First-principles data

Ge₃Sn₃N₈ [P6̄, #174], Al_Ge, 1/6 substitution
functional: DFT (PBEsol)
remark: doubtful
net spin magnetic moment per cell: 0.063 μ_B
largest single-site spin moment (m_max): 0.010 μ_B

NaAuF4 [I4/mcm], neutral F vacancy, 24-atom cell
functional: DFT-LDA
remark: doubtful
net spin magnetic moment per cell: 0.999 μ_B

Ge₅SiN₈ [I4̄, #82], v_Ge⁰ (site 1 of 2), cell size N_atoms = 28
functional: DFT (PBE)
net spin magnetic moment per cell: 4 μ_B
largest single-site spin moment (m_max): 0.787 μ_B

Ga₄Al₂P₅As [Pmm2, #25], Ga_P⁰ (site 5 of 5), cell size N_atoms = 48
functional: DFT (PBEsol)
remark: doubtful: the moment doesn't fit the electron count, so bands are partly filled on this k-mesh
net spin magnetic moment per cell: 0.669 μ_B
largest single-site spin moment (m_max): 0.071 μ_B

CaC2-type BaO₂, Na_Ba, 1/8 substitution
functional: PBE0
remark: doubtful
net spin magnetic moment per cell: 0.000 μ_B
largest single-site spin moment (m_max): 0.002 μ_B

HfTi₃O₈ [Immm, #71], vanadium incorporated on the Ti sublattice (site 1 of 2), 1/9 substitution
functional: HSE06+D3(BJ)-ATM
net spin magnetic moment per cell: 1 μ_B

Rb₂ZnNiCl₆ [P3̄, #147], v_Cl⁰, cell size N_atoms = 30
functional: SCAN
net spin magnetic moment per cell: 5 μ_B
largest single-site spin moment (m_max): 1.569 μ_B

HfSnSi₂O₈ [I4̄m2, #119], v_Si⁰ (site 2 of 2), cell size N_atoms = 36
functional: DFT (PBE)
net spin magnetic moment per cell: 4 μ_B
largest single-site spin moment (m_max): 0.661 μ_B

Mg₂SnGeN₄ [Pc, #7], C_N (site 4 of 4), 6.25% C doping
functional: DFT (PBE)
net spin magnetic moment per cell: 0.999 μ_B
largest single-site spin moment (m_max): 0.338 μ_B

In₃AlN₄ [P3m1, #156], Nᵢ⁰, cell size N_atoms = 32
functional: PW91
net spin magnetic moment per cell: 1.062 μ_B
largest single-site spin moment (m_max): 0.370 μ_B

InAlN2 [P3m1], Cd substituting for In (site 3 of 3), 16.7% Cd
functional: r2SCAN+D3(BJ)
remark: doubtful: the moment doesn't fit the electron count, so bands are partly filled on this k-mesh
net spin magnetic moment per cell: 0.843 μ_B
largest single-site spin moment (m_max): 0.323 μ_B

CdMnO₂ [C2/m, #12], Cd_Mn⁰, cell size N_atoms = 32
functional: DFT (PBE)
net spin magnetic moment per cell: 4.979 μ_B
largest single-site spin moment (m_max): 4.342 μ_B

CuCrS₂ [R3m, #160], Cu_Cr⁰, cell size N_atoms = 28
functional: revPBE
net spin magnetic moment per cell: 16.05 μ_B
largest single-site spin moment (m_max): 2.832 μ_B

In2AlAs3 [P3m1], neutral Al vacancy (site 1 of 2), 48-atom cell
functional: DFT (PBE)
remark: doubtful
net spin magnetic moment per cell: 0.998 μ_B

B₂PAs [P4̄m2, #115], v_B⁰, cell size N_atoms = 32
functional: SCAN
remark: doubtful: the moment doesn't fit the electron count, so bands are partly filled on this k-mesh
net spin magnetic moment per cell: 1.678 μ_B
largest single-site spin moment (m_max): 0.166 μ_B

ScInO₃ [R3c, #161], Zn_In, 1/8 substitution
functional: DFT (PBEsol)
net spin magnetic moment per cell: 0.998 μ_B
largest single-site spin moment (m_max): 0.094 μ_B